Simulation summary

LiAuH2 (#166), -3% uniaxial strain along [11-20], other dimensions held by vdW-DF2 -> ΔE vs. the undeformed cell 2.027 meV atom⁻¹, uniaxial stress (tension positive) -1.466 GPa
WZ indium phosphide, +0.75% uniaxial strain along [1-100] by SCAN+rVV10 -> ΔE vs. the undeformed cell 0.315 meV atom⁻¹, uniaxial stress (tension positive) 0.800 GPa